crystal  space group  case  functional  work function [eV]
InPt4Sc3  R-3m, #166  (10-10) face, 5.3 Å thick film  r²SCAN+SOC  3.8
FePt5  P4/mmm  (101) surface, 8.0 Å film  r2SCAN meta-GGA  5.3